Calculated properties

At the DFT (PBEsol) level, CdZnW2O8 (space group P2) (at 5 GPa) shows a unit-cell parameter a of 4.787 Å, a unit-cell parameter b of 5.756 Å, a unit-cell parameter c of 4.968 Å, a volumetric mass density of 8.171 g/cc, a mean nearest-neighbor separation of 1.886 Å and a minimum first-shell coordination distance d_min of Zn of 2.032 Å.
At the DFT (PBE) level, YSc4N5 (space group Immm) shows a unit-cell parameter a of 3.248 Å, a unit-cell parameter b of 4.616 Å, a unit-cell parameter c of 16.27 Å, a volumetric mass density of 4.612 g/cc, a mean nearest-neighbor separation of 2.260 Å and a minimum first-shell coordination distance d_min of Sc of 2.242 Å.